| compound | case | method | remark | result |
|---|---|---|---|---|
| aqueous reaction of OH⁻ and N(CH3)4⁺ with Si(NH2)2F-NHSiH3 (a model cluster for Si3N4) that breaks the Si–N bond | 3 more waters included explicitly, 1 mol dm⁻³ etchant with its components already associated, proceeds associatively | ωB97M-V/C-PCM//B3LYP-D4 | this method missed its lab check; in ωB97M-V/SMD it lies below a neighboring minimum, so is no barrier from that side | ΔG(TS3, Si–N cleavage) vs. separated reactants at 25 °C 15.0 kJ/mol |
| hydrolysis of the Si–N bond in the silicon nitride cluster model Si(NHSiH3)(NH2)2-NHSiH3 by water in aqueous solution | +3 explicit H2O, pure H2O, associative | PBE0-D3(BJ)/SMD//B3LYP-D4 | this method missed its lab check; in ωB97M-V/SMD it lies below a neighboring minimum, so is no barrier from that side | Gibbs energy ΔG of transition state 3 (hydrogen transfer step) with respect to infinitely separated reactants at 25 °C 26.9 kJ/mol; ΔG_TS4 relative to the sum of the isolated reactants (Si-N scission, T = 25 °C) 14.6 kJ/mol |
| Si–Si bond rupture in aqueous medium with OH⁻ as the etching species (silicon represented by the cluster SiH2F–SiH3) | 3 additional explicit water molecules, 1 M etchant, associative mechanism | r²SCAN-D4/SMD//B3LYP-D4 | this method missed its lab check; in ωB97M-V/SMD it lies below a neighboring minimum, so is no barrier from that side | Gibbs energy ΔG of transition state 3 (hydrogen transfer step) with respect to infinitely separated reactants at 25 °C -15.4 kJ/mol |
| Si–Si bond rupture in aqueous medium with HF2⁻ as the etching species (silicon represented by the cluster SiH2(SiH3)–SiH3) | 3 additional explicit water molecules, 1 M etchant, associative mechanism | ωB97M-V/SMD//B3LYP-D4 | this method missed its lab check; in ωB97M-V/SMD it lies below a neighboring minimum, so is no barrier from that side | ΔG(25 °C) for separated reactants → TS3 (H transfer accompanying Si–F formation) 97.9 kJ/mol |
| the aqueous cleavage of the Si-O bond of SiF3-OSi(OH)3 (a cluster model of SiO2) by H3PO4 | 3 further explicit waters, etchant at 1 mol/L, associative path | ωB97M-V/C-PCM//B3LYP-D4 | this method missed its lab check; in ωB97M-V/SMD it lies below a neighboring minimum, so is no barrier from that side | Gibbs energy ΔG of transition state 3 (hydrogen transfer step) with respect to infinitely separated reactants at 25 °C 17.9 kJ/mol |
| rupture of the Si–O linkage of SiF3-OSiH3 (a molecular model of SiO2) on attack by HF together with H3PO4 in water | 3 more waters included explicitly, 1 mol dm⁻³ etchant with its components already associated, proceeds associatively | PBE0-D3(BJ)/SMD//B3LYP-D4 | this method missed its lab check; in ωB97M-V/SMD it lies below a neighboring minimum, so is no barrier from that side | G_rel of the 3rd TS (2 H transfers, T = 25 °C, separated reactants as reference) 14.7 kJ/mol |
| the aqueous cleavage of the Si-Si bond of SiF-Si across the dimer of a nine-atom cage cut from Si(100) and capped with H (a cluster model of silicon) by HF | 3 further explicit waters, etchant at 1 mol/L, associative path | LC-ωPBE-D3(BJ)/SMD//B3LYP-D4 | this method missed its lab check; in ωB97M-V/SMD it lies below a neighboring minimum, so is no barrier from that side | Gibbs energy ΔG of transition state 3 (hydrogen transfer step) with respect to infinitely separated reactants at 25 °C 70.9 kJ/mol |
| cleavage of the Si–Si bond in the Si cluster model SiH2(OH)-Si(OH)3 by HF in water | 3 additional explicit water molecules, 1 M etchant, associative mechanism | DLPNO-CCSD(T)/CBS//B3LYP-D4 plus ωB97M-V/SMD solvation | this method missed its lab check; in ωB97M-V/SMD it lies below a neighboring minimum, so is no barrier from that side | G_rel of the 3rd TS (3 H transfers, T = 25 °C, separated reactants as reference) 82.8 kJ/mol |
| hydrolysis by H2O(l) of the Si–N linkage in hydrogen-rich nitride or polysilazane modeled as the SiH(NH2)2-NHSiH3 cluster | +3 explicit H2O, pure H2O, associative | r²SCAN-D4/SMD//B3LYP-D4 | this method missed its lab check; in ωB97M-V/SMD it lies below a neighboring minimum, so is no barrier from that side | Gibbs energy ΔG of transition state 3 (hydrogen transfer step) with respect to infinitely separated reactants at 25 °C 3.3 kJ/mol |
| H2NCH2CH2NH2-assisted aqueous reaction Si(OH)3-N(SiH3)2 + H2O (Si–N cleavage, silicon nitride cluster model) | 3 additional explicit water molecules, 1 M etchant, associative mechanism | ωB97M-V/C-PCM//B3LYP-D4 | this method missed its lab check; in ωB97M-V/SMD it lies below a neighboring minimum, so is no barrier from that side | Gibbs free energy of TS3 (Si-N bond cleavage and H transfer) relative to the separated reactants at 25 °C 47.1 kJ/mol |
| the aqueous oxidation of the Ge-Ge bond of GeF3-GeH3 (a cluster model of germanium) by peracetic acid | 3 further explicit waters, etchant at 1 mol/L, multistep oxidation | PBE0-D3(BJ)/SMD//B3LYP-D4 | this method missed its lab check; no saddle was found, so a constrained structure stands in for it | free energy of the Ge–O bond-forming transition state TS3 relative to the isolated reactants at 25 °C 28.0 kJ/mol |
| reaction in water of the OH⁻ anion with the silicon nitride model compound Si(NH2)3-NHSiH3 to break the Si–N bond | 3 additional explicit water molecules, 1 M etchant, associative mechanism | DLPNO-CCSD(T)/CBS//B3LYP-D4 plus ωB97M-V/SMD solvation | this method missed its lab check; in ωB97M-V/SMD it lies below a neighboring minimum, so is no barrier from that side | ΔG(TS3, Si–N cleavage) vs. separated reactants at 25 °C 65.4 kJ/mol |
| aqueous cleavage of the Si-N bond of Si(OH)2-NH in the ring Si(OH)2NH(SiH2NH)3 (a cluster model of silicon nitride) by F⁻ | 3 additional explicit water molecules, 1 M etchant, associative mechanism | ωB97M-V/SMD//B3LYP-D4 | this method missed its lab check | Gibbs free energy of TS3 (Si-N bond cleavage and H transfer) relative to the separated reactants at 25 °C 72.2 kJ/mol; Gibbs free energy change from the separated reactants to the product complex at 25 °C 6.4 kJ/mol |
| the aqueous cleavage of the Si-H bond of Si-H on the dimer of a nine-atom cage cut from Si(100) and capped with H (a cluster model of silicon) by OH⁻ | 3 further explicit waters, etchant at 1 mol/L, associative path | LC-ωPBE-D3(BJ)/SMD//B3LYP-D4 | this method missed its lab check; in ωB97M-V/SMD it lies below a neighboring minimum, so is no barrier from that side | Gibbs energy ΔG of transition state 3 (hydrogen transfer step) with respect to infinitely separated reactants at 25 °C 66.4 kJ/mol |
| the aqueous cleavage of the Si-N bond of Si(NHSiH3)2F-NHSiH3 (a cluster model of silicon nitride) by water (helped by F⁻) | 3 further explicit waters, etchant at 1 mol/L, associative path | ωB97M-V/SMD//B3LYP-D4 | this method missed its lab check; in ωB97M-V/SMD it lies below a neighboring minimum, so is no barrier from that side | ΔG(TS3, Si–N cleavage) vs. separated reactants at 25 °C 16.3 kJ/mol |
| the aqueous cleavage of the Si-O bond of SiF3-OSi(OH)3 (a cluster model of SiO2) by HF with HCl | 3 further explicit waters, etchant at 1 mol/L, its parts already together, associative path | LC-ωPBE-D3(BJ)/SMD//B3LYP-D4 | this method missed its lab check; in ωB97M-V/SMD it lies below a neighboring minimum, so is no barrier from that side | Gibbs energy ΔG of transition state 3 (hydrogen transfer step) with respect to infinitely separated reactants at 25 °C 17.2 kJ/mol |
| aqueous cleavage of the Si-Ge bond of Si(OSiH3)3-GeH3 (a cluster model of SiGe under its native oxide) by water | +3 explicit H2O, pure H2O, associative | ωB97M-V/C-PCM//B3LYP-D4 | this method missed its lab check; in ωB97M-V/SMD it lies below a neighboring minimum, so is no barrier from that side | Gibbs energy ΔG of transition state 3 (hydrogen transfer step) with respect to infinitely separated reactants at 25 °C 48.4 kJ/mol |
| the aqueous cleavage of the B-O bond of B(OH)F-OSi(OH)3 (a cluster model of borosilicate glass) by HF with H3O⁺ | 3 further explicit waters, etchant at 1 mol/L, its parts already together, associative path | ωB97M-V/C-PCM//B3LYP-D4 | this method missed its lab check; no saddle was found, so a constrained structure stands in for it | ΔG(TS3, B–O cleavage) vs. separated reactants at 25 °C 36.1 kJ/mol |
| Ga–P bond cleavage in Ga(OH)2(H2O)-PH2 (a cluster model of GaP) by HF in aqueous solution | 1 further explicit water, etchant at 1 mol/L, a path on which the metal first binds the new group | r²SCAN-D4/SMD//B3LYP-D4 | this method missed its lab check; in ωB97M-V/SMD it lies below a neighboring minimum, so is no barrier from that side; includes the metal's uptake of water; the metal may hold too few waters | ΔG(TS3, Ga–P cleavage) vs. separated reactants at 25 °C -15.8 kJ/mol |
| the aqueous cleavage of the Si-O bond of SiF3-OSiH3 (a cluster model of SiO2) by water (helped by HF) | 3 further explicit waters, etchant at 1 mol/L, associative path | ωB97M-V/C-PCM//B3LYP-D4 | this method missed its lab check; in ωB97M-V/SMD it lies below a neighboring minimum, so is no barrier from that side | G_rel of the 3rd TS (2 H transfers, T = 25 °C, separated reactants as reference) 43.6 kJ/mol |
| cleavage of the Si–Si bond in the Si cluster model Si(SiH3)(OH)F-SiH3 by HF in water | 3 additional explicit water molecules, 1 M etchant, associative mechanism | PBE0-D3(BJ)/SMD//B3LYP-D4 | this method missed its lab check; in ωB97M-V/SMD it lies below a neighboring minimum, so is no barrier from that side | Gibbs energy ΔG of transition state 3 (hydrogen transfer step) with respect to infinitely separated reactants at 25 °C 56.9 kJ/mol |
| Si–O bond cleavage in SiF3-OSi(OH)2F (a cluster model of SiO2) by H3PO4 in aqueous solution | 3 additional explicit water molecules, 1 M etchant, associative mechanism | r²SCAN-D4/SMD//B3LYP-D4 | this method missed its lab check; in ωB97M-V/SMD it lies below a neighboring minimum, so is no barrier from that side | Gibbs energy ΔG of transition state 3 (hydrogen transfer step) with respect to infinitely separated reactants at 25 °C 16.1 kJ/mol |
| aqueous cleavage of the Si-Ge bond of Si(OSiH3)3-GeH3 (a cluster model of SiGe under its native oxide) by HF | 3 additional explicit water molecules, 1 M etchant, associative mechanism | ωB97M-V/SMD//B3LYP-D4 | this method missed its lab check; in ωB97M-V/SMD it lies below a neighboring minimum, so is no barrier from that side | Gibbs energy ΔG of transition state 3 (hydrogen transfer step) with respect to infinitely separated reactants at 25 °C 31.5 kJ/mol |
| the aqueous cleavage of the Y-O bond of Y(OH)F(H2O)-OY(OH)2(H2O) (a cluster model of Y2O3) by HF2⁻ | 3 further explicit waters, etchant at 1 mol/L, a path on which the metal first binds the new group | r²SCAN-D4/SMD//B3LYP-D4 | this method missed its lab check; no saddle was found, so a constrained structure stands in for it; includes the metal's uptake of water; the metal may hold too few waters; forms with a further bridge, which can be much lower, were left out | ΔG(TS3, Y–O cleavage) vs. separated reactants at 25 °C -97.2 kJ/mol |
| the aqueous cleavage of the Si-Si bond of Si(GeH3)2(OH)-SiH3 (a cluster model of SiGe) by HF2⁻ | 3 further explicit waters, etchant at 1 mol/L, associative path | PBE0-D3(BJ)/SMD//B3LYP-D4 | this method missed its lab check; the vibrations don't confirm a saddle | Gibbs energy ΔG of transition state 3 (hydrogen transfer step) with respect to infinitely separated reactants at 25 °C 74.0 kJ/mol |
| aqueous cleavage of the Si-O bond of Si(CH=CH2)(OH)2-OSiH3 (a cluster model of a low-k film or a silane's monolayer) by H3PO4 | 3 additional explicit water molecules, 1 M etchant, associative mechanism | ωB97M-V/SMD//B3LYP-D4 | this method missed its lab check; in ωB97M-V/SMD it lies below a neighboring minimum, so is no barrier from that side | ΔG(TS3, Si–O cleavage) vs. separated reactants at 25 °C 64.9 kJ/mol |
| the aqueous cleavage of the Si-O bond of Si(OH)F2-OH by HF | 3 further explicit waters, etchant at 1 mol/L, associative path | ωB97M-V/C-PCM//B3LYP-D4 | this method missed its lab check; the vibrations don't confirm a saddle | ΔG(TS3, Si–O cleavage) vs. separated reactants at 25 °C 21.6 kJ/mol |
| H3O⁺-assisted hydrolysis of Si(OSiH3)F2–OSiH3 (a cluster mimicking SiO2) at the Si–O bond in water | 3 additional explicit water molecules, 1 M etchant, associative mechanism | ωB97M-V/SMD//B3LYP-D4 | this method missed its lab check; probably too high, as the hydronium must stay beside the bond | Gibbs energy ΔG of transition state 3 (hydrogen transfer step) with respect to infinitely separated reactants at 25 °C 77.8 kJ/mol; relative Gibbs energy of intermediate 4 (adduct, 25 °C, separated reactants taken as zero) 75.8 kJ/mol; Gibbs free energy of the fifth intermediate (adduct) relative to the separated reactants at 25 °C 72.9 kJ/mol; ΔG_TS4 relative to the sum of the isolated reactants (Si-O scission, T = 25 °C) 78.7 kJ/mol; Gibbs free energy change from the separated reactants to the product complex at 25 °C 55.0 kJ/mol |
| the aqueous cleavage of the Si-N bond of Si(NHSiH3)2F-NHSiH3 (a cluster model of silicon nitride) by HF with H3O⁺ | 3 further explicit waters, etchant at 1 mol/L, its parts already together, associative path | LC-ωPBE-D3(BJ)/SMD//B3LYP-D4 | this method missed its lab check | free energy of the Si–O bond-forming transition state TS3 relative to the isolated reactants at 25 °C -12.5 kJ/mol; relative Gibbs energy of intermediate 4 (adduct, 25 °C, separated reactants taken as zero) -52.9 kJ/mol; Gibbs free energy of the fifth intermediate (adduct) relative to the separated reactants at 25 °C -38.0 kJ/mol; Gibbs free energy change from the isolated reactants to the fifth transition state, which involves 2 hydrogen transfers, at 25 °C -29.8 kJ/mol; relative free energy ΔG of the adduct intermediate Int6 at 25 °C with the separated reactants taken as zero -79.9 kJ/mol; ΔG(TS6, Si–N cleavage) vs. separated reactants at 25 °C -36.1 kJ/mol |
| Si–O bond cleavage in SiF3-OSi(OH)2F (a cluster model of SiO2) by HF in aqueous solution | 3 additional explicit water molecules, 1 M etchant, associative mechanism | PBE0-D3(BJ)/SMD//B3LYP-D4 | this method missed its lab check; in ωB97M-V/SMD it lies below a neighboring minimum, so is no barrier from that side | Gibbs energy ΔG of transition state 3 (hydrogen transfer step) with respect to infinitely separated reactants at 25 °C 10.2 kJ/mol |
| the aqueous cleavage of the Si-N bond of SiH2(NH2)-NHSiH3 (a cluster model of hydrogen-rich nitride or polysilazane) by H3PO4 | 3 further explicit waters, etchant at 1 mol/L, associative path | ωB97M-V/C-PCM//B3LYP-D4 | this method missed its lab check; no saddle was found, so a constrained structure stands in for it | ΔG(TS3, Si–N cleavage) vs. separated reactants at 25 °C -2.7 kJ/mol |
| combined attack of H3PO4(aq) and H3O⁺(aq) that cleaves the Si–N bond in silicon nitride modeled as the cluster Si(NHSiH3)2(OH)-NHSiH3 | 3 more waters included explicitly, 1 mol dm⁻³ etchant with its components already associated, proceeds associatively | PBE0-D3(BJ)/SMD//B3LYP-D4 | this method missed its lab check | ΔG(TS3, Si–N cleavage) vs. separated reactants at 25 °C 2.4 kJ/mol; Gibbs free energy change from the separated reactants to the product complex at 25 °C -41.2 kJ/mol |